Computed values

the reaction C6H6* → cyclo[CCHCHCHCHCH]* + H* on Al-terminated Al3Ti(110) | RPBE//rev-vdW-DF2 (remark: not checked against measurements) | reaction energy with each species adsorbed separately: 0.59 eV
Si(100)-(2×1), with one F on each dimer atom, Cl atom (in AlCl2; bonded to Al; Cl-Al 2.13 Å) of reacted AlCl3 (split into AlCl2F (with F from the slab, on F) and Cl (on Si)), coverage 0.85 per nm² | r2SCAN ΔSCF on r2SCAN+rVV10 geometries (remark: its lab check passed, but had no case like this; other products may be lower) | EB(Cl 2p3/2) (adsorbate-free surface E_vac = 0, calibrated to one experimental line): 204.89 eV